Simulation summary

With r2SCAN+rVV10, we obtain for Mg-doped wurtzite BeO with Mg on 41.7% of cation sites (fully relaxed, single Be28Mg20O48 SQS) (remark: not checked against measurements) a c-axis longitudinal acoustic velocity with piezoelectric stiffening of 9.49 km/s.
Calculations on wurtzite Al0.75Sc0.25N with Mg on 2.08% of the cation sites and Hf on 2.08% of the cation sites (stress-free, one quasi-random Al34Sc12HfMgN48 cell) with DFT-PBEsol yield a c-axis longitudinal acoustic velocity with piezoelectric stiffening of 8.66 km/s.
With DFT-r2SCAN, we obtain for Ga-doped wurtzite Al0.67Sc0.33N with Ga on 16.7% of cation sites ((0001) layer biaxially strained by -1%, one Al24Sc16Ga8N48 quasirandom cell, no configurational averaging) (remark: not checked against measurements) a c-axis longitudinal acoustic velocity with piezoelectric stiffening of 8.49 km/s.
With DFT-HSE06, we obtain for wurtzite ZnO with Se on 2.08% of the anion sites (stress-free, Zn48O47Se cell) (remark: not checked against measurements) a c-axis longitudinal acoustic velocity with piezoelectric stiffening of 6.39 km/s.
With DFT (LDA), we obtain for Mg-doped wurtzite ZnO with Mg on 33.3% of cation sites ((0001) layer biaxially strained by -2%, one Zn32Mg16O48 quasirandom cell, no configurational averaging) (remark: not checked against measurements) a c-axis longitudinal acoustic velocity with piezoelectric stiffening of 7.36 km/s.
Calculations on Zn and Hf co-doped wurtzite Al0.67Sc0.33N (4.17% and 4.17% of cation sites, respectively) (fully relaxed, single Al28Sc16Hf2Zn2N48 SQS) with DFT-PBEsol yield a c-axis longitudinal acoustic velocity with piezoelectric stiffening of 7.68 km/s.
Calculations on wurtzite Al0.83Sc0.17N with La on 12.5% of the cation sites (stress-free, one quasi-random Al34Sc8La6N48 cell) with DFT-r2SCAN yield a c-axis longitudinal acoustic velocity with piezoelectric stiffening of 8.21 km/s.
With DFT-HSE06, we obtain for Gd-doped wurtzite Ga0.75Sc0.25N with Gd on 16.7% of cation sites (fully relaxed, single Ga28Sc12Gd8N48 SQS) (remark: not checked against measurements) a c-axis longitudinal acoustic velocity with piezoelectric stiffening of 6.26 km/s.
Calculations on wurtzite AlN with Zr on 6.25% of the cation sites and compensating vacancies on 2.08% of the cation sites ((0001) film at -2% biaxial strain, one quasi-random Al44Zr3N48 cell) with DFT-r2SCAN (remark: not checked against measurements) yield a c-axis longitudinal acoustic velocity with piezoelectric stiffening of 10.47 km/s.
Calculations on Y-doped wurtzite Al0.67Sc0.33N with Y on 8.33% of cation sites ((0001) layer biaxially strained by +1%, one Al28Sc16Y4N48 quasirandom cell, no configurational averaging) with DFT-r2SCAN (remark: not checked against measurements) yield a c-axis longitudinal acoustic velocity with piezoelectric stiffening of 8.19 km/s.
Calculations on wurtzite-structure GaN (film orientation (0001), biaxial strain ε = -2%) with DFT (LDA) (remark: not checked against measurements) yield a c-axis longitudinal acoustic velocity with piezoelectric stiffening of 8.42 km/s.
With DFT-PBEsol, we obtain for wurtzite AlN with Zn on 8.33% of the cation sites and Si on 8.33% of the cation sites ((0001) film at +3% biaxial strain, one quasi-random Al40Zn4Si4N48 cell) (remark: not checked against measurements) a c-axis longitudinal acoustic velocity with piezoelectric stiffening of 9.64 km/s.